Crystal; Case; Theory; Remark; Total electron ionization cross section at 8 eV [Å²]; Total electron ionization cross section at 10 eV [Å²]; Total electron ionization cross section at 12 eV [Å²]; Total electron ionization cross section at 15 eV [Å²]; Total electron ionization cross section at 20 eV [Å²]; Total electron ionization cross section at 30 eV [Å²]
gaseous Zr(OEt)2; name: diethoxozirconium; binary-encounter-Bethe (BEB) theory on Hartree-Fock orbitals with an ωB97M-V threshold; "not checked against measurements; Hartree-Fock's electronic state may differ from DFT's; a ground state's spin is unsure; spin-contaminated"; 1.32; 2.35; 3.13; 4.82; 8.43; 13.8
gaseous GaH2(AsH3); name: (arsine)dihydridogallium; binary-encounter-Bethe (BEB) theory on Hartree-Fock orbitals with an ωB97M-V threshold; not checked against measurements; 0.313; 0.791; 1.39; 2.60; 4.90; 7.59
gaseous V(SH); name: (sulfanyl)vanadium; binary-encounter-Bethe (BEB) theory on Hartree-Fock orbitals with an ωB97M-V threshold; "not checked against measurements; Hartree-Fock's electronic state may differ from DFT's"; 0.241; 0.795; 1.78; 3.24; 5.20; 7.26
gaseous SnMe2(tBu); name: (tert-butyl)dimethyltin; binary-encounter-Bethe (BEB) theory on Hartree-Fock orbitals with an ωB97M-V threshold; not checked against measurements; 0.233; 0.768; 1.67; 3.45; 8.28; 15.0
gaseous MnMe(CO); name: carbonyl(methyl)manganese; binary-encounter-Bethe (BEB) theory on Hartree-Fock orbitals with an ωB97M-V threshold; "not checked against measurements; Hartree-Fock's electronic state may differ from DFT's; a structure keeps a stray imaginary mode"; 0.114; 0.362; 0.776; 1.51; 3.33; 6.11
gaseous Mo(CO)(PMe3); name: carbonyl(trimethylphosphine)molybdenum; binary-encounter-Bethe (BEB) theory on Hartree-Fock orbitals with an ωB97M-V threshold; "not checked against measurements; Hartree-Fock's electronic state may differ from DFT's"; 0.673; 1.79; 3.04; 5.22; 9.81; 16.2
gaseous W(CO)3; name: tricarbonyltungsten; binary-encounter-Bethe (BEB) theory on Hartree-Fock orbitals with an ωB97M-V threshold; "not checked against measurements; Hartree-Fock's electronic state may differ from DFT's"; 0.0268; 1.03; 2.09; 3.38; 5.80; 9.93
gaseous Hf(EtCp)(NMe2); name: (dimethylamido)(ethylcyclopentadienyl)hafnium; binary-encounter-Bethe (BEB) theory on Hartree-Fock orbitals with an ωB97M-V threshold; "not checked against measurements; Hartree-Fock's electronic state may differ from DFT's; spin-contaminated"; 1.13; 2.64; 4.43; 7.24; 13.2; 21.7
gaseous TaEtCl3; name: trichloro(ethyl)tantalum; binary-encounter-Bethe (BEB) theory on Hartree-Fock orbitals with an ωB97M-V threshold; "not checked against measurements; Hartree-Fock's electronic state may differ from DFT's"; 0.0904; 0.332; 0.600; 2.10; 6.65; 12.7
gaseous CoCp(NH3); name: ammine(cyclopentadienyl)cobalt; binary-encounter-Bethe (BEB) theory on Hartree-Fock orbitals with an ωB97M-V threshold; "not checked against measurements; Hartree-Fock's electronic state may differ from DFT's"; 0.708; 1.69; 2.77; 4.20; 7.09; 11.7
gaseous SiH2(PMe3); name: dihydrido(trimethylphosphine)silicon; binary-encounter-Bethe (BEB) theory on Hartree-Fock orbitals with an ωB97M-V threshold; not checked against measurements; 0.302; 1.25; 2.29; 4.15; 7.78; 12.9
gaseous W(PF3); name: (trifluorophosphine)tungsten; binary-encounter-Bethe (BEB) theory on Hartree-Fock orbitals with an ωB97M-V threshold; "not checked against measurements; its ionization threshold is unsure; Hartree-Fock's electronic state may differ from DFT's; a ground state's spin is unsure"; 0.119; 0.676; 1.65; 2.94; 4.79; 7.83